DFT results

Within r²SCAN ΔSCF, a pair made of a substitutional P atom and a substitutional Si atom in Ge (at the measured lattice, charge +1, atom: P with 1 Si at 2.35 Å and 3 Ge at 2.43 Å, part of the defect) (remark: such values missed their lab check, which had only other elements; one k-point can split like atoms by about 0.3 eV) is found to have a core-level P 2p binding-energy shift (relative to P on Ge's site at charge +1) of 0.05 eV, an initial-state part of the P 2p shift (relative to P on Ge's site at charge +1) of 0.02 eV and a final-state (screening) part of the P 2p shift (relative to P on Ge's site at charge +1) of 0.03 eV.
The reaction O-H* + APTES → O-Si(OEt)2(C3H8N)* + EtOH (APTES = (3-aminopropyl)triethoxysilane) on amorphous HfO2 with 6.7 OH per nm² (1.19 nm² cell, gas at 10 Pa) was studied in transition-state theory on r²SCAN+rVV10 (remark: not checked against measurements; one patch of a glass that a learned potential made; with estimated vibrations), where its Arrhenius activation energy of desorption of the gaseous product (250 °C) equals 0.61 eV, its log10 of the prefactor of desorption of the gaseous product in s⁻¹ (250 °C) equals 16.3 and its log10 of the rate constant of desorption of the gaseous product in s⁻¹ (250 °C) equals 10.4.
A C atom (bonded to 3 H and B; C-B 1.62 Å; one of 2 alike) of intact adsorbed BMe3 on amorphous Al₂O₃ with a surface OH density of 7.2 nm⁻² (adsorbate coverage of 0.90 per nm²) was studied in r²SCAN on r²SCAN+rVV10 geometries (remark: one small patch, and a learned potential made the glass; the surface is metastable, as it has a lower form), where its Bader charge of C (ground state) equals -0.57 e, its Bader charge of C (with the core hole, counting its charge) equals -1.31 e, its adsorbate's gain of Bader electrons with the core hole (which overstates the charge transfer) equals 0.09 and its range of the initial-state C 1s shifts over the like atoms (highest less lowest) equals 0.07 eV.
Within PBE0-D3(BJ)/SMD//B3LYP-D4, HF-mediated Ge–Si bond scission in the SiGe model cluster GeF₃-SiH₃ in water (plus 3 explicit H2O, etchant conc. 1 M, proceeding associatively on a path other than the lowest found) (remark: this method missed its lab check; ωB97M-V's barriers for Ge and SiGe are far above those from measured etch rates) is found to have a Gibbs energy barrier at 25 °C (largest rise from the reactants or any minimum reached first) of 181.5 kJ/mol.
an isolated pair of neutral B and Lu atoms (lowest electronic state found, relative to the separate atoms) was studied in scalar-relativistic MP2 (remark: not checked against measurements), where its interaction energy (1.8 Å apart) equals -0.649 eV.
decomposition of adsorbed Al(C₂H₅)F₂ to adsorbed AlF₂ and adsorbed C₂H₅ on Al/Co-terminated CoAl(110) was studied in RPBE//rev-vdW-DF2 (remark: this method puts whole depositions too far uphill), where its reaction energy (each species adsorbed separately) equals 0.02 eV.
Within r²SCAN+rVV10, one CO molecule in carbon-doped oxide (SiCOH) with one CH3 per Si (amorphous Si₂₂C₂₂O₃₃H₆₆ model) (most favorable site in one cell, center to nearest glass atom 1 Å before insertion, shortest contact after insertion 2.65 Å for O–H, no thermal motion) (remark: the glass is a bond-switching model) is found to have a harmonic wavenumber of the guest with the glass held still (highest mode) of 2180 cm-1, a harmonic wavenumber of the guest with the glass held still (2nd highest mode) of 150 cm-1, a harmonic wavenumber of the guest with the glass held still (3rd highest mode) of 100 cm-1, a harmonic wavenumber of the guest with the glass held still (4th highest mode) of 90 cm-1, a harmonic wavenumber of the guest with the glass held still (5th highest mode) of 80 cm-1 and a harmonic wavenumber of the guest with the glass held still (6th highest mode) of 70 cm-1.
Within HSE06-D3(BJ)//r²SCAN+rVV10, the reaction Mo(CO)6 → Mo(CO)5* + CO on w-CoO(0001) with a bridging OH density of 5.7 × 10¹⁴ cm⁻² (Co native oxide model) (1.40 nm² of surface per supercell) (remark: r2SCAN+rVV10 missed its lab check on barriers) is found to have an activation barrier (from the adsorbed state) of 1.42 eV and a transition-state energy (relative to the separated reactants) of 0.75 eV.
Within r²SCAN+rVV10, a C atom (bonded to H, N and 2 C; one of 2 alike) of intact adsorbed SiH3(NiPr2) on (2×2)-O/Ru(0001) (0.25 ML, hcp hollow) (adsorbate coverage of 0.99 per nm²) (remark: at best metastable, as a reacted form is lower) is found to have a bond length C-H of 1.10 Å, a bond length C-N of 1.48 Å, a bond length C-C of 1.53 Å and a height above the adsorbate-free surface's top heavy atom of 3.1 Å.
A Ga atom (bonded to 4 O; 3.31 Å from the defect) at interstitial H (charge -1; as H on metal; nearest metals Ga at 1.6 Å, In at 2.2 Å, Ga at 3.0 Å, Zn at 3.0 Å and Ga at 3.3 Å) in amorphous In-Ga-Zn oxide (In:Ga:Zn = 2:3:1) was studied in r2SCAN (remark: not checked against measurements; a learned potential made the glass; usually not the lowest form at this charge; includes a lasting rearrangement of the glass; without the cell's charged background, about 0.2 eV higher per unit of positive charge; with the core hole its sign may differ), where its initial-state Ga 1s binding-energy shift (relative to its element's mean in the defect-free film) equals -0.10 eV and its initial-state Ga 1s binding-energy shift (relative to the same atom without the defect) equals 0.02 eV.
A surface Ni atom (bonded to 4 Si, and to Cl of the adsorbate; 0.1 Å above the adsorbate-free surface's top heavy atom) beside reacted AlMeCl2 (split into AlCl2 (on Ni and Si) and CH3 (on Si)) on bare NiSi(010), in the setting Pnma, whose b is the shortest axis (coverage 0.89 per nm²) was studied in PBEsol ΔSCF on r²SCAN+rVV10 geometries (remark: its lab check passed, but had no case like this; the thin slab distorts; the surface is metastable, as it has a lower form; other products may be lower), where its core-level Ni 2p3/2 binding-energy shift (relative to the substrate's own line) equals -0.93 eV.
the Al(CH₃)Cl₂* → Al(CH₃)Cl* + Cl* step on the Al-terminated γ-TiAl(110) slab was studied in optB88-vdW//rev-vdW-DF2 (remark: this method puts whole depositions too far uphill), where its reaction energy (each species adsorbed separately) equals 0.21 eV.
Within B3LYP-D4/C-PCM, the transition state in the aqueous cleavage of the Si-C bond of SiF3-CH3 (a cluster model of a low-k organosilicate) by water (no further explicit waters, etchant at 1 mol/L, direct path with no adduct; at this point: Si-O forms, Si-C breaks and H transfer) is found to have a Si-C distance (bond to the leaving group) of 2.076 Å, a magnitude of the imaginary frequency of 1530 cm-1, a Si-O distance (forming bond) of 1.722 Å and an angle between the forming bond and the bond to the leaving group of 80 degrees.
interfacial W at coincident Ru(0001)/low-quartz SiO₂(0001) (O-terminated) (Γ = 1/0.82 atoms/nm², 13:4 interface supercell, twisted by 13.9°, SiO₂ lattice strained -0.9% and -0.9%) was studied in RPBE (remark: not checked against measurements; an idealized interface, with no sites tried inside the SiO2), where its segregation energy from a substitutional site in bulk Ru (negative if bound) (most stable site) equals -1.16 eV.
Within r²SCAN+rVV10//rev-vdW-DF2, the surface step MoCl₄* + Si* ⟶ MoCl₃* + SiCl* on Mo₃Si(110) terminated by Si (remark: the same calculation in rev-vdW-DF2 missed its lab check) is found to have an activation barrier from the separately adsorbed reactants of 0.62 eV.
An In atom (bonded to 6 O; 3.76 Å from the defect) at interstitial H (charge -1; as H on metal; nearest metals Zn at 1.7 Å, In at 1.8 Å, Ga at 3.0 Å, Zn at 3.0 Å and Ga at 3.5 Å) in amorphous InGaZnO₄ quenched at 270 K/ps was studied in r2SCAN (remark: not checked against measurements; a learned potential made the glass; usually not the lowest form at this charge; without the cell's charged background, about 0.2 eV higher per unit of positive charge; with the core hole its sign may differ), where its initial-state In 1s binding-energy shift (relative to its element's mean in the defect-free film) equals -0.33 eV and its initial-state In 1s binding-energy shift (relative to the same atom without the defect) equals -0.07 eV.